Computed values

DFT-r2SCAN run on Mn2GeAs (P-6m2) finished: formation energy per atom = -0.29 eV atom⁻¹
r2SCAN+rVV10 run on RuO(NO₃)₂ (P4bm, tetragonal) finished: formation energy per atom = -0.53 eV atom⁻¹